[HSE06] paraelectric RbH2PO4 (I-42d): calculated smallest valence-to-conduction band separation at the same k-point = 7.35 eV, calculated SOC-corrected band gap = 7.32 eV
[HSE06] NaZn(SO4)F (C2/c): calculated smallest valence-to-conduction band separation at the same k-point = 6.74 eV, calculated SOC-corrected band gap = 6.66 eV